transition-state theory on r²SCAN+rVV10 gives the reaction Si-CH3 + H2 → Si-H + CH4 of one molecule with one Si-CH3 bond in non-crystalline SiCN hydrogenated to 39 at.% H (cell formula Si₃₆N₂₂C₂₈H₅₄) (attack on Si bonded to 2 N and 2 C, cleaving one 1.87 Å bond to C that carries 3 H and 1 Si, at 109°, 110° and 114° to that bond, site chosen for low TS energy) (remark: not checked against measurements; the glass is a bond-switching model; other bonds change too; no tunnelling or back reaction) a log10 of the attempt frequency in s⁻¹ at 25 °C, including the zero-point energy factor of 10.3, a log10 of the reaction rate constant k in s⁻¹ at 400 °C, starting from the molecular precursor state beside the bond of -9.7, a log10 of the reaction rate per bond in s⁻¹ at 400 °C, in equilibrium with the gas at 1 bar of -13.1, a log10 of the attempt frequency in s⁻¹ at 400 °C, including the zero-point energy factor of 10.1, a log10 of the reaction rate constant k in s⁻¹ at 900 °C, starting from the molecular precursor state beside the bond of -1.4 and a log10 of the reaction rate per bond in s⁻¹ at 900 °C, in equilibrium with the gas at 1 bar of -4.8.

transition-state theory on r²SCAN+rVV10 predicts that the reaction Si-CH3 + HF → Si-F + CH4 of one molecule with one Si-CH3 bond in methyl-terminated OSG (SiCOH) with Me/Si ≈ 0.67 (Si₂₇C₁₈O₄₅H₅₄ cell) (for one representative 1.84 Å Si–C bond, attacked Si coordinated by 3 O and 1 C, leaving C by 3 H and 1 Si, at 110°, 111° and 111° to the breaking bond) (remark: not checked against measurements; the glass is a bond-switching model; no tunnelling or back reaction) has a log10 of the attempt frequency in s⁻¹ at 25 °C, including the zero-point energy factor of 13.6, a log10 of the reaction rate constant k in s⁻¹ at 400 °C, starting from the molecular precursor state beside the bond of -1.3, a log10 of the reaction rate per bond in s⁻¹ at 400 °C, in equilibrium with the gas at 1 bar of -4.9, a log10 of the attempt frequency in s⁻¹ at 400 °C, including the zero-point energy factor of 12.7, a log10 of the reaction rate constant k in s⁻¹ at 900 °C, starting from the molecular precursor state beside the bond of 4.4 and a log10 of the reaction rate per bond in s⁻¹ at 900 °C, in equilibrium with the gas at 1 bar of -0.4.

transition-state theory on r²SCAN+rVV10 predicts that the reaction Si-N + HF → Si-F + H-N of one molecule with one Si-N bond in amorphous SiOCN with 11% H (modelled as Si40O40N18C10H14) (at one 1.73 Å bond picked for a low transition state, with the attacked Si bonded to 2 O, 1 N and 1 C, and the leaving N to 3 Si at angles of 107° and 135° to the bond) (remark: not checked against measurements; the glass is a bond-switching model; the highest of 2 saddles; rough, as the saddle's unstable mode wasn't resolved; the attacked bond doesn't fully break; no tunnelling or back reaction) has a log10 of the attempt frequency in s⁻¹ at 900 °C, including the zero-point energy factor of 11.7.